{"compound": "D022 VAl3", "space_group": "I4/mmm", "method": "PW91", "average band velocity magnitude at EF [10⁵ m/s]": 2.143}
{"compound": "TiFe", "space_group": "Pm-3m", "system": "on the lattice of TiRe", "method": "PBEsol", "average nearest-neighbor distance [Å]": 2.669, "Fe-site bond length averaged over the 8 nearest neighbours [Å]": 2.669}
{"compound": "LiI", "space_group": "Fm-3m", "observed": "band gap = 6.1 eV (rock salt, mostly low-temperature values)", "method": "HSE06@PBE", "computed bandgap energy [eV]": 5.27}
{"compound": "C", "space_group": "Fd-3m", "system": "+0.8% biaxial strain in the (001) plane", "observed": "unstrained C (diamond, Fd-3m): hole mass = 0.75 m_e (Hall effective mass)", "method": "r²SCAN", "hole effective mass mh* harmonically averaged over directions [m_e]": 0.315, "total energy per atom referenced to zero strain [meV per atom]": 2.285, "mean in-plane stress σ∥ (positive = tensile) [GPa]": 9.382}